According to HSE06 (relaxed in HSE06), interstitial O2 in a-InGaZnO with In:Ga:Zn = 1:1:4 (averaged over sites bordering voids, Fermi level at the bottom of the conduction band, O2 gas as reference) (remark: a learned potential made the glass; not checked against measurements, and a related check on crystals missed; without dispersion) has a formation energy of the defect in the 0 charge state of 0.97 eV, a formation energy of the defect in the -1 charge state of 0.12 eV and a formation energy of the defect in the -2 charge state of -0.25 eV.

At the r²SCAN+rVV10//rev-vdW-DF2 level, TaH3Cp adsorbed on Si-terminated TaSi2(10-12) (remark: the same calculation in rev-vdW-DF2 missed its lab check; the surface itself rearranges) shows a reaction energy of formation from solid tantalum, gaseous CH4 and gaseous H2 of 3.56 eV.

At the RPBE//rev-vdW-DF2 level, CH3O on Mo(321) (remark: the same calculation in rev-vdW-DF2 missed its lab check) shows an E_f [CH4(g)/H2O(g)/H2(g) reference] of -0.17 eV.

At the DFT-HSE06 level, nitrogen substituting for oxygen in amorphous Ga2O3 (at an O site with original Ga–O bond lengths of 1.83, 1.91 and 1.92 Å, EF at the CBM, referenced to ½N2 and ½O2) (remark: a learned potential made the glass; not checked against measurements, and a related check on crystals missed; one site in one model) shows a formation energy of the defect in the +1 charge state of 6.56 eV and a formation energy of the defect in the -1 charge state of 3.04 eV.

At the HISS level, an interstitial O2 molecule in amorphous In-Ga-Zn oxide (In:Ga:Zn = 3:1:1) (at a site beside a void where it rests at charge 0 as a triplet O2 molecule, with O bonded to no metal, and O bonded to no metal, Fermi level at the conduction band minimum, against O2 gas) (remark: a learned potential made the glass; not checked against measurements, and a related check on crystals missed; without dispersion; one site in one model) shows a formation energy of the defect in the 0 charge state of 1.08 eV, a formation energy of the defect in the -1 charge state of -0.21 eV and a formation energy of the defect in the -2 charge state of -0.80 eV.

According to optB88-vdW//rev-vdW-DF2, [AlBr(CH3CH(CH2)CH3)3] adsorbed on Al3Ti(110) terminated by a layer of Al atoms (remark: the same calculation in rev-vdW-DF2 missed its lab check) has a formation energy referenced to solid Al and gas-phase HBr, CH4 and H2 of 4.65 eV.

According to RPBE//rev-vdW-DF2, SiHF on Ir(211) (remark: the same calculation in rev-vdW-DF2 missed its lab check; some starts fell apart, so it may be short-lived) has an E_f [HF(g)/SiH4(g)/H2(g) reference] of -2.61 eV.

According to r²SCAN+rVV10//rev-vdW-DF2, CH2 adsorbed on Rh(111) precovered with 7.9 CH3 per nm² (1.01 nm² cell) (remark: the same calculation in rev-vdW-DF2 missed its lab check on clean surfaces; the layer rearranges into a higher form than its reference, and a lower one may exist; the search may have missed a lower arrangement of the layer; the slab's lower magnetic state isn't used) has a formation energy referenced to gas-phase CH4 and H2 of 1.68 eV and a change in adsorption energy relative to the clean surface (positive = weaker binding) of 1.06 eV.

According to HISS, interstitial chlorine in amorphous InGaZnO4 (mean over sites, Fermi level at the conduction band minimum, against ½Cl2) (remark: a learned potential made the glass; not checked against measurements) has a formation energy of the defect in the -1 charge state of -1.21 eV.

According to DFT-r2SCAN, the N_O defect in a-In-Ga-O (In/Ga = 3/1) (O site with bond lengths of 1.84, 1.98 Å (O–Ga) and 2.24, 2.43 Å (O–In) before defect formation, εF at the CBM, μ = ½E(N2) and ½E(O2)) (remark: a learned potential made the glass; not checked against measurements, and a related check on crystals missed; one site in one model) has a formation energy of the defect in the +1 charge state of 4.62 eV and a formation energy of the defect in the -1 charge state of 4.30 eV.

According to RPBE//rev-vdW-DF2, acac adsorbed on Si-terminated IrSi(011) (axes b < a < c) (acac: acetylacetonate) (remark: the same calculation in rev-vdW-DF2 missed its lab check) has an E_f [CH4(g)/H2O(g)/H2(g) reference] of 5.89 eV.

According to HISS, (O2)_i in a-InZnO (In:Zn = 1:1) (at a site beside a void where it rests at charge 0 as a triplet O2 molecule, with O bonded to In at 2.60 Å, and O bonded to Zn at 2.29 Å, Zn at 2.40 Å, Fermi level at the conduction band minimum, against O2 gas) (remark: a learned potential made the glass; not checked against measurements, and a related check on crystals missed; without dispersion; one site in one model) has a formation energy of the defect in the 0 charge state of 1.97 eV and a formation energy of the defect in the -2 charge state of -0.07 eV.

At the r²SCAN+rVV10//rev-vdW-DF2 level, CH3CH2CH2/Ti5Si3(0001) with mixed Si/Ti termination (remark: the same calculation in rev-vdW-DF2 missed its lab check; run without spin, with rev-vdW-DF2's change with spin added; the program warned about an electronic state) shows a formation energy referenced to gas-phase CH4 and H2 of 0.43 eV.

According to r²SCAN+rVV10//rev-vdW-DF2, CH3N(CH3)CH2CHN(C)CH3/CoAl(110) with mixed Al/Co termination (remark: the same calculation in rev-vdW-DF2 missed its lab check; the slab's lower magnetic state isn't used) has an E_f [CH4(g)/NH3(g)/H2(g) reference] of 6.07 eV.

According to RPBE//rev-vdW-DF2, CH2CH2OH/Ru(0001) with 1.9 EtCp nm⁻² preadsorbed (lateral cell area: 1.59 nm²) (remark: the same calculation in rev-vdW-DF2 missed its lab check on clean surfaces) has an E_f [CH4(g)/H2O(g)/H2(g) reference] of 2.85 eV.

According to optB88-vdW//rev-vdW-DF2, atomic H adsorbed on Al-terminated θ-CuAl2(001) precovered with 10.9 F per nm² (lateral cell area: 1.46 nm²) (remark: the same calculation in rev-vdW-DF2 missed its lab check on clean surfaces; the surface itself rearranges; the layer has a lower arrangement that the search missed; the search may have missed a lower arrangement of the layer; may include a further rebuilding of the surface) has a formation energy E_f with respect to gaseous H2 of -0.13 eV and a change in adsorption energy relative to the clean surface (positive = weaker binding) of 0.01 eV.